Al₄N₃P in P-43m, no. 215, neutral nitrogen antisite on the phosphorus site, relative to the pure elements, supercell of 64 atoms by r²SCAN => formation enthalpy -3.49 eV
TlGaSeTe in R3m, no. 160, 2D form, layer count 1 by LDA (remark: doubtful) => ionization energy 5.02 eV
Hf₂SnTe₆ in P-3m1, no. 164, bismuth substituting for tin, 1 out of 4 by optB88-vdW (remark: doubtful: it includes the strain energy of another functional's geometry) => substitution energy 0.32 eV
face-centered tetragonal In, (101) surface plane, 12.9 Å thick by GGA-PBEsol (remark: doubtful) => mean nearest-neighbour (NN) spacing 3.163 Å
MnFeGe₂ in P2₁, no. 4 by GGA-PBE => DOS near EF (about ±0.2 eV) 0.703 states/eV per atom, spin polarization around the Fermi energy -63.61 %, maximum local spin moment 1.981 μB
GaAl₂As₃ in I-4m2, no. 119 by GGA-PBEsol => length of lattice vector a 4.024 Å, lattice parameter c 17.04 Å, theoretical density 4.195 g/cm^3, mean nearest-neighbour (NN) spacing 2.460 Å, shortest interatomic contact 2.459 Å
Sr₂H₂ClBr in P4mm, no. 99, neutral bromine antisite on the chlorine site, 24 atoms/cell by HSE06@PBE => computed widest gap in the density of states around EF 4.875 eV, computed energy separation between the highest filled and lowest empty states 4.875 eV
Cu4BiAsP2S4 in Pm by GGA-PBE (remark: doubtful: it includes the strain energy of another functional's geometry) => enthalpy of mixing ΔH_mix from the Pm end members Cu₄BiAs₃S₄ and Cu₄BiP₃S₄ 3.093 meV per atom